First-principles data

Q: What does r2SCAN+rVV10 give for a tetragonal PbTiO3(001) thin film (space group P4mm) with platinum (001) top and bottom electrodes shorted together (16 cation planes thick, ending in TiO2 below and PbO above, fcc Pt strained to fit the film, abrupt single-domain model, polarized away from the top interface) (remark: the same calculation in HSE06 missed its lab check; a band edge is near the Fermi level in r2SCAN+rVV10, so carriers may spill into the film)?
A: The n-type SBH (polarization away from the interface) is 1.19 eV, the Schottky barrier for electrons Φ_Bn (P toward the contact) is 0.09 eV, the hole barrier height for polarization directed away from the interface is 0.81 eV and the Φ_p (P pointing toward the interface) is 1.90 eV.

Task: estimate the r2SCAN+rVV10 result for the reaction [C5H7O2]* + Ru(chd)(CO)3 → [C5H7O2]Ru(chd)(CO)2* + CO (Ru(chd)(CO)3 = tricarbonyl(1,3-cyclohexadiene)ruthenium) at a full inhibitor layer of acetylacetone (enol) (bound by Hacac → C5H7O2* + ½ H2; 2.5 per nm²) on bare Ru(0001) surface (in-plane cell area 1.57 nm²) (remark: an unconfirmed saddle).
Answer: Bader partial charge on the reacting O atom in the transition-state structure -1.18 e, Bader partial charge on the reacting Ru atom in the transition-state structure 0.79 e and Bader partial charge on the reacting C atom in the transition-state structure 1.16 e

Task: estimate the scalar-relativistic r2SCAN result for a neutral Al atom interacting with a neutral Tc atom in vacuum (interaction energy as a fraction of the bare internuclear repulsion, lowest state identified) (remark: not checked against measurements).
Answer: screening function at r = 0.2 Å 0.255, screening function at r = 0.25 Å 0.195, screening function at r = 0.3 Å 0.153, screening function at r = 0.35 Å 0.123, screening function at r = 0.4 Å 0.102 and screening function at r = 0.45 Å 0.0829

Task: estimate the r2SCAN result for the hcp Ru(0001) / D019 Al3Y(0001) junction (listed bottom to top, common cell with 16:3 surface unit cells, peak strain 0.4%, successive crystals' close-packed directions rotated 30°) (remark: an idealized interface).
Answer: d_int between the lower Ru and the upper Al3Y 2.22 Å, nearest-neighbor Ru-Al separation between the lower Ru and the upper Al3Y 2.43 Å and nearest-neighbor Ru-Y separation between the lower Ru and the upper Al3Y 2.70 Å

Q: What does PBEsol give for polar orthorhombic (Pca21) Hf0.5Zr0.5O2 with Sc on 6.25% of the cation sites and compensating vacancies on 1.56% of the O sites (stress-free, one quasi-random Hf15Zr15Sc2O63 cell)?
A: The average clamped static dielectric constant is 24.0, the low-frequency dielectric constant along [100], the long axis, at constant strain is 21.0, the strain-clamped static dielectric constant ε_bb is 25.8 and the ε_c at fixed strain (static, polar axis) is 25.3.

Q: What does RPBE give for Ir (iridium) [#225] (under (001)[110] shear, all other stress components relaxed)?
A: The Cauchy shear stress at 1.4% shear strain is 3.44 GPa, the Cauchy shear stress at 3.5% shear strain is 8.49 GPa and the Cauchy shear stress at 7% shear strain is 16.3 GPa.

Task: estimate the B3LYP-D4/C-PCM result for the third transition state in the aqueous cleavage of the Ge-Ge bond of Ge(GeH3)(SiH3)(OH)-GeH3 (a cluster model of SiGe) by HF2⁻ (3 further explicit waters, etchant at 1 mol/L, direct path with no adduct; at this point: 2 H transfers).
Answer: d(Ge–Ge) for the bond to the leaving group 4.384 Å and unsigned wavenumber of the imaginary mode 244 1/cm

Task: estimate the r2SCAN result for an O atom (bonded to 1 In, 1 Ga and 1 Zn; 2.36 Å from the defect) at an O vacancy holding one H (charge -1; as H on metal; the missing O was bonded to 2 Ga and 1 Zn; nearest metals Ga at 1.6 Å, Zn at 1.7 Å, Ga at 2.1 Å, Ga at 3.1 Å and Zn at 3.5 Å) in melt-quenched amorphous InGaZnO4 (quench rate 3 K/ps) (remark: not checked against measurements; a learned potential made the glass; it may ionize in a larger cell; metals trap two of the electrons, and in HSE06 such forms are almost never as stable as charge +1; without the cell's charged background, about 0.2 eV higher per unit of positive charge; with the core hole its sign may differ).
Answer: initial-state oxygen 1s core-electron binding energy minus its mean value in the film without defects -0.33 eV and initial-state O 1s core-level binding energy shift relative to the same atom in the defect-free structure -0.01 eV

Q: What does r2SCAN + spin-orbit coupling give for RhZn [Pm-3m] (r2SCAN structure)?
A: The specific Sharvin conductance, (001) plane is 1.06 ×10¹⁵ S/m², the specific Sharvin conductance, (110) plane is 1.01 ×10¹⁵ S/m² and the specific Sharvin conductance, (111) plane is 1.02 ×10¹⁵ S/m².

Q: What does HSE06 on r2SCAN+rVV10 geometries give for Al-substituted Pbca ZrO2 (6.25% of cation sites) carrying both compensating (1.56%) and uncompensated (3.12%) vacancies on the O sublattice (stress-free, Zr30Al2O61 SQS supercell, one configuration) (remark: not checked against measurements)?
A: The energy relative to the polar o-phase (Pca2_1) is 23.9 meV per formula unit.

Q: What does r2SCAN+rVV10//rev-vdW-DF2 give for SiH2SiH2 on the Si-terminated (111) surface of CoSi2 (remark: the same calculation in rev-vdW-DF2 missed its lab check; a bond is so stretched that an adsorbate may be little more than its pieces; some starts fell apart, so it may be short-lived)?
A: The E_form using SiH4 gas and H2 gas as references is -1.84 eV.

Q: What does LDA give for KNbO3 crystallized in a perovskite lattice (R3m, cell relaxed at zero pressure, pseudocubic frame with a ≤ b ≤ c) (remark: this method missed its lab check; one mode may be slightly unstable)?
A: The unit-cell edge length a is 3.964 Å, the b lattice parameter is 3.964 Å, the lattice parameter c is 3.965 Å and the V per formula unit is 62.29 Å³.

Task: estimate the r2SCAN result for an H atom (neighbours Zn at 1.81 Å (which has 5 O), Zn at 1.83 Å (4 O); nearest O at 2.18 and 2.52 Å) with the most spin in its sphere at interstitial H (charge 0; as H on metal; nearest metals Zn at 1.8 Å, Zn at 1.8 Å, Ga at 2.9 Å, Ga at 2.9 Å and Zn at 3.2 Å) in amorphous phase of In-Ga-Zn-O with 1:3:6 cation stoichiometry (remark: a learned potential made the glass; the structure isn't a minimum in HSE06; this form is never the stable one in HSE06).
Answer: ¹H isotropic hyperfine coupling constant 813 MHz, principal value of A(¹H) with the smallest magnitude 811 MHz, principal value of A(¹H) with the second-largest magnitude 813 MHz and principal ¹H hyperfine coupling constant of greatest magnitude 815 MHz

Task: estimate the PBE0-D3(BJ)//ωB97X-D3(BJ) result for the gas-phase dissociative ionization e⁻ + MoH(CO)4 → MoH(CO)3 + CO⁺ + 2 e⁻ (remark: not checked against measurements).
Answer: thermochemical reaction threshold ΔE(0 K) 15.64 eV

Task: estimate the r2SCAN+rVV10//rev-vdW-DF2 result for an adlayer of NiCp on Ni(111) (slab cell with a surface area of 1.32 nm²) (remark: not checked against measurements; its magnetic state may differ from rev-vdW-DF2's).
Answer: ΔE_f per adsorbate at 3.0 nm^-2 vs. Ni(s), CH4(g), H2(g), mean 5.75 eV, ΔE_f per adsorbate at 3.8 nm^-2 vs. Ni(s), CH4(g), H2(g), mean 6.00 eV, ΔE_f per adsorbate at 4.5 nm^-2 vs. Ni(s), CH4(g), H2(g), mean 6.22 eV and ΔE_f per adsorbate at 5.3 nm^-2 vs. Ni(s), CH4(g), H2(g), mean 6.55 eV

Task: estimate the LAK on r2SCAN geometries result for an O atom (bonded to 1 In and 2 Ga; 3.15 Å from the defect) at an O vacancy (charge 0; the missing O was bonded to 4 In; nearest metals In at 1.8 Å, In at 2.2 Å, In at 2.3 Å, In at 2.4 Å and Ga at 3.6 Å) in amorphous In-Ga mixed oxide with a molar In-to-Ga ratio of 3:1 (remark: such values missed their lab check; a learned potential made the glass).
Answer: C_Q (e²qQ/h) of ¹⁷O 5.49 MHz